{"compound": "AuLa₂Ge", "system": "film, in (110) orientation,, ~10 Å thick, indexed on the ordered crystal's axes, outermost La replaced by Lu", "method": "DFT-PBEsol", "DOS within ~0.2 eV of EF [states/eV per atom]": 0.910}
{"compound": "Mo₄W₄Ta", "system": "film, in (100) orientation,, ~10 Å thick, indexed on the ordered crystal's axes, outermost Mo replaced by Ti", "method": "DFT-PBEsol", "DOS within ~0.2 eV of EF [states/eV per atom]": 1.095}